Calculations on In$_2$Si$_2$S$_3$O$_3$ (P1) with GGA-PBEsol yield a frequency of the lowest Γ-point optical mode (negative values denote imaginary frequencies) of 58.57 cm-1, a relative permittivity ε$_r$ (electronic contribution, averaged over directions) of 6.138 and a directionally averaged long-wavelength refractive index of 2.478.
Calculations on RbKAu$_2$SeS (Amm2) with MACE-MPA-0 (machine-learned potential) yield a volume per atom of 32.5 A^3/atom.